DFT results

When the reaction Co(CO)3(NO) → Co(CO)2(NO)* + CO at a full inhibitor layer of (dimethylamino)trimethylsilane (bound by SiMe3(NMe2) + H* → SiC3H9* + C2H7N; 0.7 per nm²) on methylated amorphous SiO2 (a model of SiOCH), with 2.8 Si-CH3 and 1.4 OH per nm² (1.45 nm² cell) is calculated with r2SCAN+rVV10 (remark: not checked against measurements; one patch of a glass that a learned potential made; the slab may have a lower form), the ΔE_rxn (separated reactants → adsorbed products) is 0.93 eV and the reaction energy from the separated reactants to the separated products is 1.10 eV.

When the reaction Mo(CO)6 → Mo(CO)5* + CO* at a full inhibitor layer of acetic acid (bound by AcOH → C2H3O2* + ½ H2; 5.6 per nm²), less one molecule per cell, on bare TiN(100) slab (A = 1.78 nm² per cell) is calculated with r2SCAN+rVV10 (remark: not checked against measurements), the ΔE_rxn (separated reactants → adsorbed products) is -0.49 eV.

When the reaction Si(OH)(OtBu)3 → Si(OtBu)3* + OH* (Si(OH)(OtBu)3 = tris(tert-butoxy)(hydroxy)silane) at a full inhibitor layer of (dimethylamino)trimethylsilane (bound by SiMe3(NMe2) → SiC5H14N* + ½ H2; 2.0 per nm²) on pristine W(110) (A = 1.48 nm² per cell) is calculated with r2SCAN+rVV10 (remark: not checked against measurements; a product has no bond to the surface, and might desorb; other bonds change too), the ΔE_rxn (separated reactants → adsorbed products) is -0.41 eV.

We ran r2SCAN+rVV10 on the reaction [C4H9S]* + GaMe3 → Me* + [C4H9S]GaMe2 (GaMe3 = trimethylgallium) at a full inhibitor layer of butanethiol (bound by BuSH + OH* → C4H9S* + H2O; 3.3 per nm²) on OH-terminated amorphous HfO₂ (6.7 OH nm⁻²) (A = 1.19 nm² per cell) (remark: not checked against measurements; one patch of a glass that a learned potential made) and found that its reaction energy from the separated reactants to the separated products is 0.75 eV.

We ran optB88-vdW//r2SCAN+rVV10 on the reaction Ru(tmm)(CO)3 → C7H5O3Ru* + H* (by C-H scission; Ru(tmm)(CO)3 = tricarbonyl(trimethylenemethane)ruthenium) at a full inhibitor layer of FC6H4NH2 (bound by FC6H4NH2 → C6H5NF* + ½ H2; 2.5 per nm²) on pristine Ru(0001) (A = 1.57 nm² per cell) (remark: not checked against measurements) and found that its ΔE_rxn (separated reactants → adsorbed products) is 0.31 eV.